Hf2ZrSe5Te (P3m1), Bi substituting for Te, 1 in 4
functional: r2SCAN+rVV10
remark: doubtful: it includes the strain energy of another functional's geometry
substitutional energy: 1.70 eV

Sn<sub>4</sub>S<sub>5</sub>Se<sub>3</sub> (Pm), bismuth incorporated on the selenium sublattice (site 3 of 3), 1-in-6 replacement
functional: PBEsol+D3(BJ)
remark: doubtful: it includes the strain energy of another functional's geometry
substitutional energy: 1.14 eV